B3LYP-D4/C-PCM with no outer waters run on [AuCl(OH)(H2O)2]+ in water, square planar, singlet finished: bond length from Au to Cl = 2.271 Å, bond length from Au to hydroxide = 1.943 Å, shortest bond length from Au to water = 2.081 Å, longest bond length from Au to water = 2.091 Å